amorphous InZnO_x (In/Zn = 1/3), Zn atom (bonded to 4 O; 3.96 Å from the defect) at an O vacancy holding one H (charge +1; as H on metal; the missing O was bonded to 1 In and 3 Zn; nearest metals Zn at 2.0 Å, Zn at 2.0 Å, In at 2.4 Å, Zn at 2.4 Å and Zn at 3.2 Å) / r²SCAN (remark: such values missed their lab check; a learned potential made the glass) / nuclear quadrupole coupling constant C_Q of ⁶⁷Zn: 21.4 MHz / EFG asymmetry parameter η: 0.83
the reaction AlCpCl2* → AlCl2* + (Cp)* on Al-terminated Al3Ta(110) / rev-vdW-DF2 (remark: this method puts whole depositions too far uphill) / reaction energy with each species adsorbed separately: 0.49 eV